Calculated properties

Compound & Symmetry & Theory & Remark & TaSi$_2$–NbSi$_2$ mixing energy (P6222 endmembers as reference) [meV/atom] \\
\hline
NbSi$_6$Ta$_2$ & C222 & WC & doubtful: it includes the strain energy of another functional's geometry & -1.170 \\